| Formula | Case | Theory | Remark | Result |
|---|---|---|---|---|
| bare Rh(111) | surface Rh atom (bonded to H and 9 Rh; level with the adsorbate-free surface's top heavy atom; one of 6 alike) beside reacted SiH3(NMe2) (split into C2H6NSi (on Rh) and 3 × H (on Rh)), coverage 1.01 per nm² | PBEsol ΔSCF on r2SCAN+rVV10 geometries | its lab check passed, but had no case like this; other products may be lower | Rh 3d5/2 core-level binding energy (CLBE, Fermi-level reference, aligned to one measured peak) 306.82 eV; E_B(Rh 3d5/2) − E_B(substrate Rh 3d5/2) -0.40 eV |
| free-standing (111) slab of polar orthorhombic (Pca21) ZrO2 with 5 cation layers | c-axis polarization, 1 HCl added to each side of the slab, in-plane cell area 46 Å² | one-shot HSE06 on r2SCAN+rVV10 orbitals and geometries | not checked against measurements; includes the effect of the field from its faces' net charge; it may have no barrier to the lower form; only metastable | surface excess energy per unit area relative to the parent crystal and gaseous HCl at 0 K, averaged over both sides 0.710 J/m2; energy with respect to the bulk monoclinic (P21/c) phase and isolated HCl at 0 K 265.1 meV per cation; E_ads per HCl on the clean slab (negative if exothermic) -1.530 eV |
| Mo/1T-HfS2 monolayer (single adatom) | - | transition-state theory on r2SCAN+rVV10 | this method missed its lab check on barriers; assumes that the spin changes freely along the path | rate constant k_hop(25 °C) per path, easiest direction 1.7e-11 s⁻¹; rate constant k_hop(100 °C) per path, easiest direction 9.5e-07 s⁻¹; rate constant k_hop(250 °C) per path, easiest direction 0.24 s⁻¹; rate constant k_hop(400 °C) per path, easiest direction 240 s⁻¹ |
| gas-phase complex formed between MoCl5 and SiH(OSiH3)3 before they react to yield Mo(Si(OSiH3)3)Cl4 and HCl | doublet; second reactant: a molecular model of a hydride; surface modeled: silica | PBE0-D3(BJ)//ωB97X-D3(BJ) | not checked against measurements | enthalpy relative to the separated reactants at 298 K -41.7 kJ mol⁻¹ |